CaTaNb2O8 (space group Cmmm, no. 65) was studied in r2SCAN, where its real part of the dielectric constant at a wavelength of 633 nm equals 4.5 and its absorptive part ε_2 of the complex permittivity for 633 nm light equals 0.18.

Within r2SCAN, TaNb2W (space group P4/mmm, no. 123) is found to have a density of states at the Fermi level of 1.08 per eV per atom.